Computed values

Al2CuIr, (110)-oriented film, about 8 Å thick, with Co for the outermost Al / PBEsol / net magnetization: 0.49 μ_B/atom